beta-V2O5, germanium replacing oxygen (Ge(O)) (site 5 of 5), substituted fraction x = 1/20 by r2SCAN+D3(BJ) → a-axis lattice constant 6.279 Å, cell length b 3.641 Å, cell parameter along the c axis 7.024 Å, average distance from the dopant site to its 2 nearest neighbors 1.841 Å, relative change in volume per atom 2.237 %
Cd3SeTe2 [Cm], arsenic replacing tellurium (As(Te)) (site 3 of 4), substituted fraction x = 1/12 by r2SCAN → a-axis lattice constant 14.97 Å, cell length b 4.518 Å, cell parameter along the c axis 12.75 Å, average distance from the dopant site to its 4 nearest neighbors 2.589 Å, relative change in volume per atom -1.327 %
Mg3Ta6O11 [P-3m1], Se substituting for O (next to 4 Ta), 1 in 22 by r2SCAN → a-axis lattice constant 6.144 Å, cell parameter along the c axis 7.504 Å, average distance from the dopant site to its 4 nearest neighbors 2.458 Å, relative change in volume per atom 2.991 %
Cs2CdS2 [Ibam], Ga substituting for Cd, 1 in 6 by HSE06 → a-axis lattice constant 7.471 Å, cell length b 13.98 Å, cell parameter along the c axis 6.780 Å, average distance from the dopant site to its 4 nearest neighbors 2.552 Å, relative change in volume per atom -0.240 %
stannite Cu2ZnSiTe4 [I-42m], scandium replacing zinc (Sc(Zn)), substituted fraction x = 1/5 by r2SCAN → a-axis lattice constant 6.035 Å, cell parameter along the c axis 11.87 Å, average distance from the dopant site to its 4 nearest neighbors 2.810 Å, relative change in volume per atom 1.733 %
Sr3Al2As4 [C2/c] by r2SCAN → a-axis lattice constant 13.55 Å, cell length b 10.47 Å, cell parameter along the c axis 6.847 Å
Tl2HgSnSe4 [I-42m], tellurium replacing selenium (Te(Se)), x_Te = 6.25% by HSE06 (remark: doubtful: the cells may differ in a second way, such as a distortion that only some of them made, so their differences needn't come from the stated change) → a-axis lattice constant 8.337 Å, cell parameter along the c axis 6.988 Å, average distance from the dopant site to its 2 nearest neighbors 2.766 Å, relative change in volume per atom 3.404 %
Ta5Nb4Pt, thin film exposing the (110) face, ~9 Å thick ({110} of the parent cubic lattice) by PBEsol → a-axis lattice constant 4.645 Å, cell length b 16.06 Å, average nearest-neighbor distance ⟨d_NN⟩ 2.728 Å, height difference Δz between the highest and lowest atoms 6.960 Å
In4N3P [P3m1], Ga substituting for In (site 2 of 4), 1 in 16 by r2SCAN → a-axis lattice constant 3.649 Å, cell parameter along the c axis 12.13 Å, average distance from the dopant site to its 3 nearest neighbors 2.043 Å, relative change in volume per atom -1.682 %
TiAu2 [I4/mmm] by PBEsol → a-axis lattice constant 3.415 Å, cell parameter along the c axis 8.459 Å; vs observed: a = 3.419, c = 8.514 Å (C11b)
Mg3Pd4Al [I4/mmm] by r2SCAN → a-axis lattice constant 4.398 Å, cell parameter along the c axis 12.63 Å
Mg3WO6 [R-3], Mo substituting for W (site 1 of 2), 1 in 4 by r2SCAN → a-axis lattice constant 8.620 Å, cell parameter along the c axis 10.13 Å, average distance from the dopant site to its 6 nearest neighbors 1.910 Å, relative change in volume per atom -0.191 %
PtCu6 [R-3] by r2SCAN → a-axis lattice constant 6.808 Å, cell parameter along the c axis 6.324 Å, ρ_calc 11.31 g/cm³, average nearest-neighbor distance ⟨d_NN⟩ 2.539 Å, smallest interatomic separation 2.531 Å
Ti2C [I41/amd] by r2SCAN → a-axis lattice constant 6.098 Å, cell parameter along the c axis 8.614 Å
Sc5AlN6 [P-3m1], Hf substituting for Sc (site 3 of 3), 1 in 20 by r2SCAN → a-axis lattice constant 3.134 Å, cell parameter along the c axis 15.32 Å, average distance from the dopant site to its 6 nearest neighbors 2.206 Å, relative change in volume per atom 0.001 %
Au2Sn2Sb [Cmc21], cadmium replacing tin (Cd(Sn)) (next to 3 Au and 1 Sb), substituted fraction x = 1/12 by r2SCAN → a-axis lattice constant 4.396 Å, cell length b 13.07 Å, cell parameter along the c axis 9.317 Å, average distance from the dopant site to its 4 nearest neighbors 2.808 Å, relative change in volume per atom 0.168 %
LiCdPSe4 [I-4], Mg substituting for Li, 1 in 5 by r2SCAN → a-axis lattice constant 6.273 Å, cell parameter along the c axis 9.666 Å, average distance from the dopant site to its 4 nearest neighbors 2.591 Å, relative change in volume per atom -0.170 %
La5Co2Sn [Fmmm] by PBEsol → a-axis lattice constant 11.04 Å, cell length b 11.05 Å, cell parameter along the c axis 13.77 Å
Nb2MoReS8 [Imm2], Se substituting for S (site 3 of 4), 1 in 16 by r2SCAN+D3(BJ) → a-axis lattice constant 3.289 Å, cell length b 24.16 Å, cell parameter along the c axis 5.633 Å, average distance from the dopant site to its 3 nearest neighbors 2.588 Å, relative change in volume per atom 1.218 %
HfTiV2O8, (100) film, about 10 Å thick (on the ordered crystal's own axes) by PBEsol → a-axis lattice constant 5.929 Å, cell length b 6.574 Å, average nearest-neighbor distance ⟨d_NN⟩ 1.865 Å, height difference Δz between the highest and lowest atoms 9.049 Å
BaLaNO [R3m] by HSE06 → a-axis lattice constant 3.795 Å, cell parameter along the c axis 19.03 Å, ρ_calc 6.426 g/cm³, average nearest-neighbor distance ⟨d_NN⟩ 2.602 Å, smallest interatomic separation 2.487 Å
NiAs-type AlP [P63/mmc], N substituting for P, 1 in 24 by r2SCAN → a-axis lattice constant 3.572 Å, cell parameter along the c axis 5.705 Å, average distance from the dopant site to its 6 nearest neighbors 2.347 Å, relative change in volume per atom -0.817 %
SrMgAu2Ga2 [P-3m1] by r2SCAN → a-axis lattice constant 4.461 Å, cell parameter along the c axis 7.458 Å
InGaNAs [Cm] by r2SCAN → a-axis lattice constant 13.83 Å, cell length b 3.732 Å, cell parameter along the c axis 6.545 Å, ρ_calc 6.020 g/cm³, average nearest-neighbor distance ⟨d_NN⟩ 2.187 Å, β (conventional cell) 116.7 degrees